Computed values

## Hg5Ga16Ge3As24 in Pmm2
r2SCAN results
incompressibility: 67 GPa

## Ba4Sr4Bi3SbTe2 in C2
r2SCAN+rVV10 results
incompressibility: 31 GPa

## Ho6Ir5 in Immm
r2SCAN results
incompressibility: 124 GPa

## cubic O$_3$RbTc in Pm$\bar{3}$m, No. 221
r2SCAN+rVV10 results
incompressibility: 199 GPa

## triclinic In$_{14}$NbTe$_{14}$ in P$\bar{1}$, No. 2
r2SCAN+rVV10 results
incompressibility: 28 GPa

## LaPS in Pnma
r2SCAN+rVV10 results
incompressibility: 77 GPa

## Pt5InSi in P4/mmm
r2SCAN results
incompressibility: 221 GPa

## cubic IIn$_{32}$P$_{31}$ in P$\bar{4}$3m, No. 215
r2SCAN+rVV10 results
incompressibility: 62 GPa